* amorphous InGaZnO4 of low density (5.24 g/cm³), O atom (bonded to 1 In, 1 Ga and 1 Zn; 3.56 Å from the defect) at an O vacancy (charge +2; the missing O was bonded to 1 In and 3 Zn; nearest metals In at 2.2 Å, Zn at 2.3 Å, Zn at 2.4 Å, Zn at 2.5 Å and Ga at 3.6 Å): r2SCAN (remark: such values missed their lab check; a learned potential made the glass; includes a lasting rearrangement of the glass) ¹⁷O quadrupolar coupling constant C_Q 4.85 MHz, electric field gradient asymmetry parameter 0.51